{"compound": "Ca2AgIO6", "space_group": "Pnnm", "method": "DFT-HSE06", "volume [Å3/atom]": 14}
{"compound": "rhombohedral TlLaTe2", "space_group": "R-3m, No. 166", "method": "r2SCAN+rVV10", "volume [Å3/atom]": 37}
{"compound": "WMoTe4", "space_group": "Pmmn", "method": "vdW-DF-cx", "volume [Å3/atom]": 26}
{"compound": "Pt3Al7", "space_group": "Im-3m", "method": "DFT-r2SCAN", "volume [Å3/atom]": 17}
{"compound": "monoclinic LiBa2B5O10", "space_group": "P21/m, No. 11", "method": "DFT-r2SCAN", "volume [Å3/atom]": 12}
{"compound": "tetragonal RbZr2OTe2", "space_group": "P4/mmm, No. 123", "method": "r2SCAN+rVV10", "volume [Å3/atom]": 27}
{"compound": "Cs5BiHfO3", "space_group": "Cmc21", "method": "r2SCAN+rVV10", "volume [Å3/atom]": 37}
{"compound": "Cu12Hg5BeSn6Se18S6", "space_group": "P1", "method": "r2SCANh", "volume [Å3/atom]": 23}